Calculated properties

gas-phase formation of Ti(OOH)Cl₃ and CH₄ from Ti(CH₃)Cl₃ and H₂O₂ by protonolysis by ωB97M-V//ωB97X-D3(BJ) -> Eckart tunneling correction factor for the highest transition state at 100 °C 2.3, Eckart tunneling correction factor for the highest transition state at 200 °C 1.6, Eckart tunneling correction factor for the highest transition state at 300 °C 1.4, Eckart tunneling correction factor for the highest transition state at 400 °C 1.3
ScF3(100) at its fivefold site, reaction Sc(THF)2* + 3 F* → Sc vacancy + ScF3(THF)2(g) at a top Sc atom (originally bonded to 5 F), 1.62 nm² cell by ωB97M-V//r2SCAN+rVV10 (remark: not checked against measurements; a state may be metastable; includes a rearrangement of the surface; the vacancy's form may be peculiar to r2SCAN+rVV10) -> energy required for desorption of the etch product 4.89 eV
zinc-blende Si₀.₅Ge₀.₅, Ag-for-Si substitution (Ag_{Si}), an ordered alloy, charge -1, spin 1, about C3v symmetry, nucleus: Ag with 4 Ge at 2.44 to 2.51 Å, part of the defect and with the most spin by r2SCAN on HSE06 geometries (remark: transition-metal guests' couplings missed their lab check; the ground state is unsure; the orbital term is left out, and may be large) -> b(¹⁰⁷Ag) (A∥ = a + 2b) 7.05 MHz
zinc-blende AsGa [F4̄3m, No. 216], pair made of a Sn-for-Ga substitution and a Mg-for-Ga substitution (Sn_{Ga}–Mg_{Ga}), charge 0, atom: Sn with 4 As at 2.57 to 2.61 Å, part of the defect by HSE06 ΔSCF on r2SCAN geometries (remark: such values missed their lab check, which had only other elements; one k-point can split like atoms by about 0.3 eV) -> Sn 3d XPS chemical shift vs. Sn on the Ga site (q = +1) -0.26 eV
gas-phase dissociative ionization e⁻ + SiF2(NHtBu) → SiF2 + NHtBu⁺ (rearranged) + 2 e⁻ by CCSD(T)//ωB97X-D3(BJ) (remark: not checked against measurements) -> thermodynamic threshold energy at 0 K 7.36 eV
atomic chlorine (one atom) on freestanding 1L 1H-WSe₂ with one vacancy in the top Se sublayer by r2SCAN+rVV10 (remark: r2SCAN+rVV10 missed the one such barrier measured; bonds of the sheet break open) -> energy of the penetration transition state with respect to the isolated atom 4.09 eV, ETS for penetration relative to ½ Cl₂ 5.38 eV, ΔETS (permeation, pristine-sheet adatom reference) 5.05 eV
reaction Al(N(CH3)2)Cl2* → AlCl2* + N(CH3)2* on Al/Cu-terminated θ-CuAl2(101) by rev-vdW-DF2 -> r(Al···N) of the scissile bond in the transition structure 3.01 Å, imaginary frequency of the transition state (magnitude, rigid slab) 173 1/cm, net Bader charge of the adsorbate at the transition state -0.35 e, ΔZPE‡ (forward) -0.04 eV
indium gallium oxide (amorphous, 1 In per 5 Ga), O atom (neighbours Ga at 1.80 Å (which has 4 O), Ga at 1.93 Å (5 O), Ga at 1.93 Å (4 O); 3.21 Å from the defect) at interstitial H (charge -1; as H on metal; nearest metals Ga at 1.5 Å, Ga at 2.3 Å, Ga at 2.9 Å, Ga at 3.3 Å and In at 3.4 Å) by HSE06 ΔSCF on r2SCAN geometries (remark: not checked against measurements; a learned potential made the glass; usually not the lowest form at this charge; without the cell's charged background, about 0.2 eV higher per unit of positive charge) -> EB(O 1s) − ⟨EB(O 1s, defect-free film)⟩ 0.26 eV
amorphous In-Ga-Zn oxide (In:Ga:Zn = 1:1:4), O atom (bonded to 3 Zn; 3.32 Å from the defect) at interstitial H (charge +1; as a hydroxyl; nearest metals Zn at 2.3 Å, Ga at 2.6 Å, Ga at 2.7 Å, In at 2.9 Å and Zn at 2.9 Å) by DFT (r2SCAN) (remark: not checked against measurements; a learned potential made the glass; without the cell's charged background, about 0.2 eV higher per unit of positive charge; with the core hole its sign may differ) -> ΔEB(O 1s, initial state) with respect to the pristine-film O average -0.54 eV, O 1s BE shift (initial state only, same atom, defective minus pristine) 0.09 eV
interstitial O near the interface of Al2O3 on 4H-SiC(0001), 0.4 Å into the amorphous Al2O3 from interface 2, the C face, (000-1), of 4H-SiC against Al2O3, bonded to 1 C + 2 Si at charge +2, bonded to 1 Al + 1 C at charge -2 by DFT (r2SCAN) (remark: one site in one model; its depth differs with its charge; the same calculation in HSE06 missed its lab check) -> disproportionation energy U_eff for 2 D^q → D^(q+1) + D^(q−1), q = +1 -0.94 eV
4H-CSi, pair made of a Mg-for-Si substitution and a B-for-Si substitution (Mg_{Si}–B_{Si}), 4H polytype, charge -1, spin 1, on the quasi-cubic site of Si and the quasi-cubic site of Si, about C1 symmetry, nucleus: C with 1 B at 1.67 Å, 2 Si at 1.88 to 1.89 Å and 1 Mg at 2.16 Å, with the most spin by hybrid DFT (HSE06) (remark: the ground state is unsure) -> ¹³C Fermi contact term a 29.4 MHz, axial component b of the carbon-13 hyperfine tensor (A∥ = a + 2b) 26.5 MHz, site spin magnetisation (Voronoi-cell integration) 0.578 electrons, s-orbital spin population in the atom's PAW sphere 0.019 electrons, atomic p spin population ρp (PAW sphere) 0.308 electrons
•N≡Si2Ga dangling bond with an added F, near the interface of Si₃N₄ on polar-face Al₀.₂₅Ga₀.₇₅N, 1.4 Å into the amorphous Si3N4 from interface 1, the metal face, (0001), of Al0.25Ga0.75N against Si3N4 by TASK (remark: one site in one model; one charge is only metastable; the glass itself may hold the carrier; a lower structure may be missing; the passivant doesn't stay bonded at the defect; the defect moves or rebonds away from this site; a nearby site is lower; a lower state of another sort isn't counted; the same calculation in HSE06 missed its lab check) -> (0/-1) charge transition level above the VBM of Al₀.₂₅Ga₀.₇₅N 0.24 eV
Pd₂Si [P6̄2m, No. 189], Ag diffusing by the vacancy mechanism, on Pd's site, paired with a vacancy of Pd by RPBE on r2SCAN geometries (remark: not checked against measurements) -> impurity–vacancy binding energy (positive if attractive) 0.01 eV
Si-I, pair made of N in an interstitial position and substitutional C (Nᵢ–C_{Si}), net spin 1 μB at charge 0 and 0 μB at charge -1 by DD-r2SCAN -> ΔQ in the one-dimensional configuration coordinate diagram (0/-1) 1.22 amu^½ Å, largest single-atom relaxation between charge states 0 and -1 0.17 Å
interstitial H near the interface of nitrided SiO2 on Si0.75Ge0.25(110) strained to Si, 0.5 Å into the amorphous SiO2 from interface 1, bonded to 1 N at charge +1, bonded to 1 Si at charge -1 by hybrid DFT (HSE06) (remark: one site in one model; the H stays a proton, with its electrons on the stack's own atoms; this method missed its lab check) -> 29Si isotropic hyperfine interaction at the main spin-bearing atom, charge state 0 -115.9 MHz
cubic InP [F4̄3m, No. 216], pair made of a P-on-In antisite defect and a Be-for-In substitution (P_{In}–Be_{In}), in its lowest form at each charge by hybrid DFT (HSE06) -> defect relaxation volume in charge state +1 at EF = E_VBM -39.1 Å³, V_rel (q = +1, EF = CBM) -24.9 Å³, lowest (most negative or least positive) strain derivative of the formation energy among defect orientations, (001) biaxial tension, charge state +1, Fermi level at the valence band maximum 155 meV/%, maximum dE_f/dε over defect orientations for biaxial tensile strain in the (001) plane, q = +1, EF at the VBM 161 meV/%, dE_f/dε for uniaxial stress ∥ [110] (ε > 0 in tension, q = +1, EF = E_VBM, min. over orientations) 72 meV/%, strain coefficient of the formation energy (tension positive) for uniaxial loading along [110] with free lateral relaxation, most positive over orientations, charge +1, Fermi level at EV 84 meV/%